Calculated properties

We ran DFT (LDA) on Mo4S3 [R-3m] and found that its average volume per atom is 15.1 Å3/atom.